First-principles data

Cu2FeSnS4 (copper iron tin sulfide) (space group #121), (100)-oriented surface, 5.4 Å thick film | LDA (remark: not the ground state) | magnetic moment 0.42 μB/atom
CoNiCu2 (space group R-3m), (11-20) surface, 6.2 Å film | HISS (remark: doubtful: the cells may be in different spin or electronic states, so their differences needn't come from the stated change) | magnetic moment 0.70 μB/atom
(110) PtNi4 surface (space group #87), 8.0 Å thick film | rMS-RPBEl | magnetic moment 0.71 μB/atom
(100) Sr2MnO3F surface (space group #129), 7.6 Å thick film | HSE06 (remark: not the ground state) | magnetic moment 0.57 μB/atom
KMnF3 (potassium manganese trifluoride) (space group #140) | TASK (remark: not the ground state) | magnetic moment 1.00 μB/atom
(100) FeNi5Ga2 surface (space group #139), 3.7 Å thick film | r2SCAN | magnetic moment 0.68 μB/atom
Co6BSn2 (space group Fm-3m), (111) surface, 4.3 Å film | HSE06 | magnetic moment 1.24 μB/atom
HfMn2 (space group P63/mmc) | PBEsol (remark: doubtful) | magnetic moment 0.22 μB/atom
XA-type Mn2FeAl | PBEsol (remark: doubtful) | magnetic moment 0.26 μB/atom
Cr5Rh (space group #123) | r2SCAN (remark: doubtful) | magnetic moment 0.53 μB/atom
Rh4Pt5, thin film exposing the (110) face, approx. thickness: 12 Å, orientation: {100} (parent cubic basis), substitution: Ni for outermost Pt | LDA | magnetic moment 0.29 μB/atom
CoPtNi2Al2 (space group P4mm), (110) surface, 6.0 Å film | HSE06 (remark: doubtful: the cells may be in different spin or electronic states, so their differences needn't come from the stated change) | magnetic moment 0.46 μB/atom
(110) MnCo2Al3 surface (space group #123), 4.0 Å thick film | HSE12s | magnetic moment 1.24 μB/atom
Co3Ni3In2 (space group #69) | r2SCAN | magnetic moment 0.66 μB/atom
(10-10) TaMnGe surface (space group #189), 11.1 Å thick film | HSE06 (remark: doubtful: the result may owe much to the strain of another method's geometry) | magnetic moment 0.92 μB/atom
V4O2H7F (space group #1) | PBEsol | magnetic moment 0.57 μB/atom